Simulation summary

Q: What does r2SCAN give for monoclinic Ni7PtGe7Si [Cm]?
A: The density of states within about 0.4 eV of the Fermi level is 0.295 states/eV per atom.

Q: What does PBEsol give for orthorhombic Nb2ZrHfO8 [Pmm2] (+2.25% biaxial strain parallel to (001), zero out-of-plane strain) (remark: doubtful: the average over energy may be far from the value at the Fermi level itself, and can even change the other way)?
A: The density of states within about 0.4 eV of the Fermi level is 0.500 states/eV per atom.

Q: What does LDA give for tetragonal Sc3P2 [P4/m]?
A: The density of states within about 0.4 eV of the Fermi level is 0.864 states/eV per atom.

Task: estimate the PBEsol result for Co6Ag [P-3m1].
Answer: density of states within about 0.4 eV of the Fermi level 0.909 states/eV per atom, spin polarisation near the Fermi level -53.05 % and largest spin moment on one atom 1.676 μB

Task: estimate the LDA result for TaVO4 [Pmn21] (on the lattice of TaNbO4).
Answer: density of states within about 0.4 eV of the Fermi level 0.376 states/eV per atom, spin polarisation near the Fermi level 59.88 % and largest spin moment on one atom 1.688 μB

Task: estimate the r2SCAN+D3(BJ)+SOC result for cubic Os2CsO6 [Fd-3m].
Answer: density of states within about 0.4 eV of the Fermi level 0.562 states/eV per atom

Task: estimate the r2SCAN result for tetragonal Fe [I4/mmm].
Answer: density of states within about 0.4 eV of the Fermi level 1.075 states/eV per atom and largest spin moment on one atom 2.538 μB
Experiment gives Fe (γ (fcc)) an ordered moment of 0.7 μB (for Fe, precipitates in fcc copper, 1.5-4.6 K, neutron diffraction).

Task: estimate the PBEsol result for tetragonal Ni9PtFeMn [P4mm].
Answer: density of states within about 0.4 eV of the Fermi level 1.139 states/eV per atom, spin polarisation near the Fermi level -34.52 % and largest spin moment on one atom 3.207 μB